Formula  Space group  System  Theory  Remark  Result
diamond-cubic Ge  Fd-3m  interstitial Ni, neutral, 1e20 defects/cm³  PBEsol (partly with r2SCAN force constants) + T-matrix and Boltzmann transport  the same calculation in r2SCAN missed its lab check; the host's gap nearly or wholly closes in this functional; rough, as an atom is too loosely held to be harmonic; sensitive to a small gap between the defect's levels  κL (300 K, massless defect, IFC perturbation only) 37.7 W/m-K
diamond (carbon)  -  substitutional hydrogen atom, neutral charge state, spin S = 1/2, off-site relaxation of hydrogen, concentration 1x10^20 cm^-3  r2SCAN + T-matrix and Boltzmann transport  this method missed its lab check; leaves out scattering by the defect's spin or reorientation  lattice thermal conductivity at 300 K with a boundary scattering length of 20 nm 61.9 W/m-K; lattice thermal conductivity at 300 K with a boundary scattering length of 100 nm 164 W/m-K; lattice thermal conductivity at 300 K with a boundary scattering length of 1000 nm 344 W/m-K
zinc-blende aluminium arsenide  F-43m, cubic  silicon interstitial defect, defects of charge +2, ignoring scattering from mobile carriers  r2SCAN + T-matrix and Boltzmann transport  this method missed its lab check on dopants that give free carriers; the defect's scattering is probably a little low  300 K lattice thermal conductivity at a defect density of 1E17 cm-3 99.8 W/m-K; phonon thermal conductivity at 300 K and a defect density of 1 × 10¹⁸ cm⁻³ 94.1 W/m-K; κ_lat(300 K) at a defect concentration of 1×10¹⁹ cm⁻³ 68.2 W/m-K; kph (300 K, defect conc. 1e20 cm⁻³) 28.0 W/m-K; phonon thermal conductivity at 300 K and a defect density of 1 × 10²¹ cm⁻³ 10.0 W/m-K
B1 magnesium monoxide  -  arsenic interstitial defect, 1E20 defects/cc, defect charge +3, free-carrier scattering off  PBEsol (partly with r2SCAN force constants) + T-matrix and Boltzmann transport  the same calculation in r2SCAN missed its lab check on dopants that give free carriers; the defect's scattering is probably a little low  lattice thermal conductivity at 300 K with a boundary scattering length of 20 nm 12.6 W/m-K; lattice thermal conductivity at 300 K with a boundary scattering length of 100 nm 17.3 W/m-K; lattice thermal conductivity at 300 K with a boundary scattering length of 1000 nm 22.0 W/m-K
2H-aluminium nitride  -  zinc at the aluminum position, defect charge -1, conc. 1E20 cm-3, w/o free-carrier scattering, directional avg.  r2SCAN + T-matrix and Boltzmann transport  this method missed its lab check on dopants that give free carriers  κL (300 K, defect mass perturbation only) 203 W/m-K
IGZO  R3m, rhombohedral  chromium at the zinc position, orientationally averaged, ordered configuration, 1×10²⁰ cm⁻³ defects in the +2 charge state with 2 unpaired electrons each, without scattering by free carriers  r2SCAN + T-matrix and Boltzmann transport  this method missed its lab check on dopants that give free carriers; leaves out scattering by the defect's spin or reorientation; the real, disordered material conducts heat much less well  κL (300 K, defect mass perturbation only) 24.6 W/m-K
zinc-blende carborundum  -  fluorine at the carbon position, 1E20 defects/cc, defect charge +3, free-carrier scattering off  r2SCAN + T-matrix and Boltzmann transport  this method missed its lab check on dopants that give free carriers; the defect's scattering is probably a little low; rough, as a distortion around the defect is nearly unstable  LTC at 300 K with the defect modelled solely by changes in interatomic force constants 224 W/m-K
cubic boron monoarsenide  -  antimony at the boron position, N_defect = 1E+20 cm-3, zero defect charge  r2SCAN + T-matrix and Boltzmann transport  this method missed its lab check; rough, as its electronic state depends on the k-points; rough, as an atom is too loosely held to be harmonic  κL (300 K, defect mass perturbation only) 143 W/m-K; LTC at 300 K with the defect modelled solely by changes in interatomic force constants 105 W/m-K
β-trisilicon tetranitride  -  zinc interstitial defect, defect charge +2, conc. 1E20 cm-3, w/o free-carrier scattering, directional avg.  HSE06 (partly with r2SCAN force constants) + T-matrix and Boltzmann transport  the same calculation in r2SCAN missed its lab check on dopants that give free carriers; the defect's scattering is probably a little low; this method makes the pure crystal's conductivity far too high; rough, as an atom is too loosely held to be harmonic  lattice thermal conductivity at 300 K with a boundary scattering length of 20 nm 21.8 W/m-K; lattice thermal conductivity at 300 K with a boundary scattering length of 100 nm 49.3 W/m-K; lattice thermal conductivity at 300 K with a boundary scattering length of 1000 nm 89.2 W/m-K
zinc-blende gallium monoarsenide  -  bromine at the arsenic position, 1E20 defects/cc, defect charge +2, free-carrier scattering off  PBEsol (partly with r2SCAN force constants) + T-matrix and Boltzmann transport  the same calculation in r2SCAN missed its lab check on dopants that give free carriers; the defect's scattering is probably a little low  LTC at 300 K with the defect modelled solely by changes in interatomic force constants 22.0 W/m-K
wurtzite gallium mononitride  P6_3mc, hexagonal  hafnium at the gallium position, defect charge +1, conc. 1E20 cm-3, w/o free-carrier scattering, directional avg.  PBEsol (partly with r2SCAN force constants) + T-matrix and Boltzmann transport  the same calculation in r2SCAN missed its lab check on dopants that give free carriers; the defect's scattering is probably a little low; from a small supercell, whose images affect the defect strongly  lattice thermal conductivity at 300 K with a boundary scattering length of 20 nm 16.3 W/m-K; lattice thermal conductivity at 300 K with a boundary scattering length of 100 nm 35.2 W/m-K; lattice thermal conductivity at 300 K with a boundary scattering length of 1000 nm 60.7 W/m-K
c-boron nitride  -  oxygen interstitial defect, N_defect = 1E+20 cm-3, zero defect charge  PBEsol (partly with r2SCAN force constants) + T-matrix and Boltzmann transport  the same calculation in r2SCAN missed its lab check; from a small supercell, whose images affect the defect strongly  lattice thermal conductivity at 300 K with a boundary scattering length of 20 nm 59.0 W/m-K; lattice thermal conductivity at 300 K with a boundary scattering length of 100 nm 147 W/m-K; lattice thermal conductivity at 300 K with a boundary scattering length of 1000 nm 265 W/m-K